DFT results

formation of RuH(OH)(CO)4 from Ru(CO)4 and H2O by gas-phase oxidative addition | ωB97M-V//ωB97X-D3(BJ) (remark: this method missed its lab check on activation energies) | enthalpy of activation at 298 K (singlet pathway, from separated reactants) 72.5 kJ mol⁻¹